formula, symmetry, system, method, remark, result
Bi6HfSr, P4/mmm, -, DFT-LDA, -, ΔHf -0.21 eV per atom
Al2Ga3InP6, Pmm2, "neutral vacant phosphorus site (Va_P) (site 3 of 4), 24-atom cell", GGA-PBEsol, "doubtful: the moment doesn't fit the electron count, so bands are partly filled on this k-mesh", total magnetization of the cell 0.570 Bohr magnetons; largest single-site spin moment (m_max) 0.063 Bohr magnetons